Calculated properties

| compound | space group | theory | remark | result | lab value |
|---|---|---|---|---|---|
| A15 Ti3Ir | Pm-3n | r²SCAN+rVV10 | - | maximum local magnetic moment 0.33 Bohr magnetons; magnetization 0.06 T; abs(P(EF)) 1 %; ferromagnetic stabilization energy relative to the lowest competing magnetic order -4 meV per magnetic atom | - |
| BaO9Ti4 | Pmmn | r2SCAN | - | volume 12.4 A^3/atom | - |
| K2ZnTiO4 | Pca21 | HSE06 | - | formation energy -2.26 eV per atom | - |
| scheelite CaO4W | - | r²SCAN+U | - | K0 85 GPa | bulk modulus = 76.5 GPa (scheelite, single crystal, 298 K, adiabatic) |
| Mo15O48SY16 | P1 | r²SCAN+U | - | magnetization M 0.03 μB/atom | - |
| FeHg8Te12Zn3 | P1 | r²SCAN+rVV10 | - | volume 32.3 A^3/atom | - |
| Re3Si5U2 | P4/mnc | r2SCAN | - | magnetization M 0.00 μB/atom | - |
| HgO6V2 | Pbcn | r²SCAN+rVV10 | - | crystal density 6.55 g/cm³; formation energy ΔEcp relative to the most competing phases 24 meV/atom; cohesive energy (E_coh) 5.16 eV per atom | - |
| IrZn | P-6m2 | r2SCAN | - | formation energy -0.22 eV per atom | - |
| Sr16ZrSn15O48 | I4/m | HSE06 | - | calculated bandgap energy 3.79 eV | - |
| Sc3Al | P63/mmc | PBEsol | the magnetic order is undecided | maximum local magnetic moment 0.06 Bohr magnetons; magnetization 0.04 T; abs(P(EF)) 6 %; ferromagnetic stabilization energy relative to the lowest competing magnetic order 0.0 meV per magnetic atom | - |
| BiCuLa2S5 | Pnma | r2SCAN | - | volume 22.9 A^3/atom | - |